Computed values

crystal & space group & case & functional & remark & formation energy [eV] \\
\hline
Al$_2$C$_2$CrZr$_3$ & #156 & neutral Al on the Zr site (Al$_\text{Zr}$) (site 1 of 3), 32-atom cell, μ$_i$ = μ$_i$(pure element) & r2SCAN & - & 2.0 \\
CuRhSi$_2$Zr & #119 & neutral Zr on the Cu site (Zr$_\text{Cu}$), 25-atom cell, μ$_i$ = μ$_i$(pure element) & HSE06 & doubtful: it includes the strain energy of another functional's geometry & 0.1 \\